Calculated properties

Q: What does r2SCAN give for HfZr2Ta2O11 (C2) (temperature: 300)?
A: The lattice thermal conductivity along c at 300 K by the Boltzmann equation in r2SCAN is 2.20 W/(m K).

Q: What does r2SCAN give for HfMo2 (Fd-3m, cubic)?
A: The net magnetic moment is 0.00 μB/atom.

Q: What does r2SCAN give for NbTc4Si3 (I4/mcm, tetragonal)?
A: The formation energy is -0.46 eV/atom.

Task: estimate the r2SCAN result for Mg4RhCu (P4/nbm, tetragonal) (spin-orbit: if heavy).
Answer: resistivity at 300 K of a square wire 8 nm wide in r2SCAN, with any correction for spin-orbit coupling 33.6 μΩ cm

Task: estimate the G0W0 from r²SCAN result for Ta5CuGe2 (I4/mcm) (start: r²SCAN).
Answer: lifetime of electrons at 2 eV by G0W0 10.7 fs, inelastic mean free path of electrons at 2 eV by G0W0 4.1 nm, lifetime of holes at 2 eV by G0W0 5.1 fs, inelastic mean free path of holes at 2 eV by G0W0 1.0 nm and inelastic mean free path of electrons at 5 eV by G0W0 0.6 nm

Q: What does r²SCAN+U give for CuPtF6 (P-1) (remark: the magnetic order is undecided)?
A: The largest atomic moment is 0.82 μB, the magnetisation is 0.12 T and the lead of parallel spins over the best other order is 0.0 meV per magnetic atom.

Q: What does r2SCAN give for LiGa2 (R-3m)?
A: The net magnetic moment is 0.00 μB/atom.

Task: estimate the r2SCAN result for ZnAl4P4S (P3m1, trigonal).
Answer: volume 20.4 Å³/atom

Task: estimate the r²SCAN+rVV10 result for YPdSi2 (Cmcm, orthorhombic).
Answer: shear modulus 59 GPa and Young's modulus 152 GPa

Q: What does r2SCAN give for Li2NiIr2Zn (Cm) (remark: the magnetic order is undecided)?
A: The net magnetic moment is 0.11 μB/atom.

Task: estimate the HSE06 result for Li2HgSiSe4 (Pmn21, orthorhombic).
Answer: calculated least direct gap 2.45 eV

Q: What does Boltzmann equation in r²SCAN give for InTa7O19 (P-6c2, hexagonal)?
A: The share of the lattice thermal conductivity that is tunnelling between modes at 300 K by the Boltzmann equation in r2SCAN is 54.01 % and the mean width of the phonons, as a share of their frequency, in r2SCAN at 300 K is 6.2 %.

Q: What does r²SCAN+rVV10 give for Al6Sb4Te3 (R3)?
A: The formation energy is -0.33 eV/atom.

Task: estimate the HSEsol result for BaY2S4 (Pnma, orthorhombic).
Answer: formation energy -2.44 eV/atom

Q: What does r²SCAN+rVV10 give for ZnIn4SnN6 (P21, monoclinic)?
A: The density is 6.83 g/cm³, the energy above competing phases is 7 meV/atom and the cohesive energy is 3.85 eV/atom.

Q: What does r2SCAN give for the (0001) surface plane of silicon sesquitelluride (P-3, trigonal)?
A: The surface energy is 0.02 J/m2.